Ru5 cluster adsorbed on clean TiN(100), most stable configuration found, no reaction with the surface by RPBE (remark: the same calculation in r2SCAN+rVV10 missed its lab check) => energy per atom to break the cluster up completely into isolated adatoms on the surface 1.11 eV, energy cost of splitting off one atom as an isolated adatom 2.14 eV, E/atom above the bulk metal 1.72 eV, average binding energy per atom of the supported cluster, free-atom reference (positive = bound) 4.26 eV, energy to split into supported clusters of 3 and 2 atoms 2.53 eV
2-atom Rh cluster adsorbed on Cl-passivated Si(100)-2×1, one Cl bonded to every dimer atom, lowest-energy isomer located, incl. any surface reaction by rev-vdW-DF2 (remark: the same calculation in r2SCAN+rVV10 missed its lab check; an atom lies within the surface; it reacts with the surface, and a lower structure may well be missing) => energy per atom to break the cluster up completely into isolated adatoms on the surface 0.27 eV, E/atom above the bulk metal 0.63 eV, average binding energy per atom of the supported cluster, free-atom reference (positive = bound) 5.48 eV
Sb_5 on low-temperature (α) cristobalite SiO2(101), 4.9 F·nm⁻², most stable configuration found, no reaction with the surface by r²SCAN+rVV10 (remark: this method missed its lab check) => energy per atom to break the cluster up completely into isolated adatoms on the surface 2.06 eV, energy cost of splitting off one atom as an isolated adatom 1.50 eV, average binding energy per atom of the supported cluster, free-atom reference (positive = bound) 2.22 eV, energy to split into supported clusters of 3 and 2 atoms 2.46 eV